| Crystal | Symmetry | Method | Remark | Excess enthalpy over a mechanical mixture of P$\bar{4}$3m Cu$_{3}$TaS$_{4}$ and P$\bar{4}$3m Cu$_{3}$TaSe$_{4}$ [meV per atom] |
|---|---|---|---|---|
| Cu$_{3}$TaSe$_{2}$S$_{2}$ | Cmm2 | rev-vdW-DF2 | doubtful: it includes the strain energy of another functional's geometry | -4.611 |